First-principles data

PBEsol ΔSCF on r²SCAN geometries gives a calcium-on-gallium substitution complexed with a lithium-on-gallium substitution in monoclinic gallium(III) oxide (charge -1, on the Ga site with 4 O at 1.84 to 1.87 Å and the Ga site with 6 O at 1.94 to 2.07 Å, atom: Ca with 7 O at 2.16 to 2.89 Å, part of the defect) (remark: such values missed their lab check, which had only other elements) a Ca 2p core-level binding energy shift relative to substitutional Ca on the Ga site in charge state -1 of 0.81 eV.